NiPd6Pt2 in C2/m / r2SCAN / Vzz(Ni): 2.56 ×10²¹ V/m² / asymmetry parameter of the electric field gradient at Ni: 0.27 / unsigned quadrupole coupling constant (QCC) of Ni: 10.0 MHz / max. NQR freq. (Ni): 5.08 MHz / Vzz(Pt): -2.78 ×10²¹ V/m² / asymmetry parameter of the electric field gradient at Pt: 0.65
Ca4IrIn in P-1 / r2SCAN / Vzz(Ir): -27.0 ×10²¹ V/m² / asymmetry parameter of the electric field gradient at Ir: 0.09 / unsigned quadrupole coupling constant (QCC) of Ir: 532 MHz / max. NQR freq. (Ir): 267 MHz
CuAuTe in C2/m, no. 12 / r²SCAN+rVV10 / Vzz(Au): 14.7 ×10²¹ V/m² / asymmetry parameter of the electric field gradient at Au: 0.70
NiCo3Cr8S16 in Pmm2, no. 25 / r2SCAN / Vzz(Ni): 6.52 ×10²¹ V/m² / asymmetry parameter of the electric field gradient at Ni: 0.30 / unsigned quadrupole coupling constant (QCC) of Ni: 25.5 MHz / max. NQR freq. (Ni): 13.0 MHz
MgHgSi2As4 in I-4 / r2SCAN / Vzz(Hg): 10.6 ×10²¹ V/m² / asymmetry parameter of the electric field gradient at Hg: 0.00
Ba2AuGaTe5 in Cmc21, no. 36 / r²SCAN+rVV10 / Vzz(Au): 28.3 ×10²¹ V/m² / asymmetry parameter of the electric field gradient at Au: 0.15 / unsigned quadrupole coupling constant (QCC) of Au: 374 MHz / max. NQR freq. (Au): 188 MHz
LaAuOTe in Cmme, no. 67 / r2SCAN / Vzz(Au): -28.0 ×10²¹ V/m² / asymmetry parameter of the electric field gradient at Au: 0.37
BaAuIn6 in P4/mmm / r2SCAN / Vzz(Au): 4.43 ×10²¹ V/m² / asymmetry parameter of the electric field gradient at Au: 0.00
Sr2ZrIrO6 in P21/c, no. 14 / r2SCAN / Vzz(Ir): -1.77 ×10²¹ V/m² / asymmetry parameter of the electric field gradient at Ir: 0.93 / unsigned quadrupole coupling constant (QCC) of Ir: 35.0 MHz / max. NQR freq. (Ir): 19.8 MHz
BaYAl in Cmcm / r²SCAN+rVV10 / Vzz(Ba): -10.2 ×10²¹ V/m² / asymmetry parameter of the electric field gradient at Ba: 0.50 / unsigned quadrupole coupling constant (QCC) of Ba: 58.4 MHz / max. NQR freq. (Ba): 30.4 MHz / Vzz(Y): 5.73 ×10²¹ V/m² / asymmetry parameter of the electric field gradient at Y: 0.30
BaPdAu2 in R-3m, no. 166 / r2SCAN / Vzz(Au): 31.8 ×10²¹ V/m² / asymmetry parameter of the electric field gradient at Au: 0.00 / unsigned quadrupole coupling constant (QCC) of Au: 420 MHz / max. NQR freq. (Au): 210 MHz
Ca2IrAg in P4/mmm, no. 123 / r2SCAN / Vzz(Ir): 13.5 ×10²¹ V/m² / asymmetry parameter of the electric field gradient at Ir: 0.00
Cu5Au in P4/mmm, no. 123 / r2SCAN / Vzz(Au): 9.06 ×10²¹ V/m² / asymmetry parameter of the electric field gradient at Au: 0.00 / unsigned quadrupole coupling constant (QCC) of Au: 120 MHz / max. NQR freq. (Au): 59.9 MHz
Ba3Au2In9 in Immm, no. 71 / r2SCAN / Vzz(Au): -7.42 ×10²¹ V/m² / asymmetry parameter of the electric field gradient at Au: 0.68 / unsigned quadrupole coupling constant (QCC) of Au: 98.1 MHz / max. NQR freq. (Au): 52.7 MHz
Sr3InGa in Cmcm, no. 63 / r2SCAN / Vzz(In): -2.81 ×10²¹ V/m² / asymmetry parameter of the electric field gradient at In: 0.02 / unsigned quadrupole coupling constant (QCC) of In: 52.5 MHz / max. NQR freq. (In): 8.76 MHz / Vzz(Ga): -1.80 ×10²¹ V/m² / asymmetry parameter of the electric field gradient at Ga: 0.03
La5PtGe2 in Pbam / r2SCAN / Vzz(Pt): -25.5 ×10²¹ V/m² / asymmetry parameter of the electric field gradient at Pt: 0.49
La2Ir3AuSb4 in P-4m2, no. 115 / r2SCAN / Vzz(Au): -9.79 ×10²¹ V/m² / asymmetry parameter of the electric field gradient at Au: 0.00
MnFeIr4Ga2 in P4/mmm / r2SCAN / Vzz(Ir): -2.08 ×10²¹ V/m² / asymmetry parameter of the electric field gradient at Ir: 0.79 / unsigned quadrupole coupling constant (QCC) of Ir: 41.0 MHz / max. NQR freq. (Ir): 22.5 MHz
Ba6IrPd2 in Pnnm, no. 58 / r2SCAN / Vzz(Ir): 4.58 ×10²¹ V/m² / asymmetry parameter of the electric field gradient at Ir: 0.24 / unsigned quadrupole coupling constant (QCC) of Ir: 90.5 MHz / max. NQR freq. (Ir): 45.7 MHz / Vzz(Pd): -0.83 ×10²¹ V/m² / asymmetry parameter of the electric field gradient at Pd: 0.49
Ba8Ir2Au in C2/m / r2SCAN / Vzz(Ir): -11.3 ×10²¹ V/m² / asymmetry parameter of the electric field gradient at Ir: 0.33 / unsigned quadrupole coupling constant (QCC) of Ir: 222 MHz / max. NQR freq. (Ir): 113 MHz / Vzz(Au): 7.85 ×10²¹ V/m² / asymmetry parameter of the electric field gradient at Au: 0.30
Pt3Cu4 in R-3 / r2SCAN / Vzz(Pt): 1.26 ×10²¹ V/m² / asymmetry parameter of the electric field gradient at Pt: 0.92
Zr4CoIr in I422 / r2SCAN / Vzz(Ir): -17.3 ×10²¹ V/m² / asymmetry parameter of the electric field gradient at Ir: 0.02 / unsigned quadrupole coupling constant (QCC) of Ir: 341 MHz / max. NQR freq. (Ir): 171 MHz
BaLaAu2Sb2 in P63/mmc, no. 194 / r²SCAN+rVV10 / Vzz(Au): 17.1 ×10²¹ V/m² / asymmetry parameter of the electric field gradient at Au: 0.00 / unsigned quadrupole coupling constant (QCC) of Au: 226 MHz / max. NQR freq. (Au): 113 MHz
CaAuGa3 in Cmcm, no. 63 / r2SCAN / Vzz(Au): -13.8 ×10²¹ V/m² / asymmetry parameter of the electric field gradient at Au: 0.33
Y4IrSe2 in Cmcm / r²SCAN+rVV10 / Vzz(Ir): -31.2 ×10²¹ V/m² / asymmetry parameter of the electric field gradient at Ir: 0.60 / unsigned quadrupole coupling constant (QCC) of Ir: 616 MHz / max. NQR freq. (Ir): 326 MHz / Vzz(Se): 1.50 ×10²¹ V/m² / asymmetry parameter of the electric field gradient at Se: 0.93
Y3PtSi3 in C2/m, no. 12 / r2SCAN / Vzz(Pt): 23.4 ×10²¹ V/m² / asymmetry parameter of the electric field gradient at Pt: 0.33
Hf2IrSi2 in Immm, no. 71 / r2SCAN / Vzz(Hf): -2.85 ×10²¹ V/m² / asymmetry parameter of the electric field gradient at Hf: 0.44 / unsigned quadrupole coupling constant (QCC) of Hf: 232 MHz / max. NQR freq. (Hf): 48.7 MHz / Vzz(Ir): 11.0 ×10²¹ V/m² / asymmetry parameter of the electric field gradient at Ir: 0.11
Pd6AuSb in P-6m2, no. 187 / r2SCAN / Vzz(Au): 2.64 ×10²¹ V/m² / asymmetry parameter of the electric field gradient at Au: 0.00 / unsigned quadrupole coupling constant (QCC) of Au: 34.9 MHz / max. NQR freq. (Au): 17.4 MHz
CoF3 in P3121 / r²SCAN+U / Vzz(Co): 18.6 ×10²¹ V/m² / asymmetry parameter of the electric field gradient at Co: 0.02 / unsigned quadrupole coupling constant (QCC) of Co: 189 MHz / max. NQR freq. (Co): 40.4 MHz
Sr4CaAu2O8 in I4/mmm / r2SCAN / Vzz(Au): 18.5 ×10²¹ V/m² / asymmetry parameter of the electric field gradient at Au: 0.00 / unsigned quadrupole coupling constant (QCC) of Au: 244 MHz / max. NQR freq. (Au): 122 MHz
FeRh2Ir in I4/mmm / r2SCAN / Vzz(Fe): -0.18 ×10²¹ V/m² / Vzz(Ir): -3.47 ×10²¹ V/m² / asymmetry parameter of the electric field gradient at Ir: 0.32
RaHgF5 in Immm, no. 71 / r2SCAN / Vzz(Hg): -3.90 ×10²¹ V/m² / asymmetry parameter of the electric field gradient at Hg: 0.93 / unsigned quadrupole coupling constant (QCC) of Hg: 36.5 MHz / max. NQR freq. (Hg): 20.7 MHz